With r²SCAN, we obtain for Y2Mn3FeSi4 (No. 115) a magnetization of 0.36 T and a spin polarisation at the Fermi level of 28 %.
Calculations on K8ZnTl10 (No. 126) with r²SCAN yield an avg. Bader vol. (K) of 27.9 Å³, an avg. Bader vol. (Zn) of 15.7 Å³ and an avg. Bader vol. (Tl) of 48.1 Å³.
With r²SCAN, we obtain for Y2RuIn8 (P4/mmm) a ρλ product along the least favorable axis of 28.9 ×10⁻¹⁶ Ω m².
Calculations on Mn2Co4GaGe (R-3m) with r²SCAN yield an EFG asymmetry parameter η at the Ge site of 0.00, an absolute value of eQV_zz/h at the germanium nucleus of 1.41 MHz and a maximum germanium nuclear quadrupole resonance (NQR) frequency of 0.234 MHz.
Calculations on CaIrGa4 (Cmcm) with r²SCAN yield an ε_2 at 0.5 eV excluding the intraband (Drude) term of 95, an ε_2 at 0.75 eV excluding the intraband (Drude) term of 65, an ε_2 at 1 eV excluding the intraband (Drude) term of 47, an ε_2 at 1.25 eV excluding the intraband (Drude) term of 33, an ε_2 at 1.5 eV excluding the intraband (Drude) term of 27 and an ε_2 at 2 eV excluding the intraband (Drude) term of 19.
With r²SCAN+rVV10, we obtain for C11H17N5S2 (P-1) a bulk modulus B of 12 GPa.
With r²SCAN, we obtain for CuAu6Al (I4/mmm) a cell volume per atom of 16.4 A^3/atom.
Calculations on FrHF2 (No. 140) with r²SCAN yield a distance between the nearest hydrogen and fluorine atoms of 1.14 angstrom and a distance between the nearest francium and fluorine atoms of 3.17 angstrom.
With r²SCAN, we obtain for Fe6Zn2CN (No. 12) a calculated E_gap of 0.00 eV.
With r²SCAN, we obtain for Pd9Pt2Zn (P4/mmm) a net magnetic moment μ of 0.24 μ_B/atom.
With r²SCAN, we obtain for Sr3Ir4Al4 (No. 217) a L* of 71, a redness (a*) of 3, a yellowness (b*) of -3 and a chroma (C*_ab) of 4.
With r²SCAN+U, we obtain for Pu(HF2)F2 (No. 63) a cell volume per atom of 14.0 A^3/atom.